DFT results

orthorhombic BCsK2O3 (#59) / r2SCAN / volume 18.3 Å³ per atom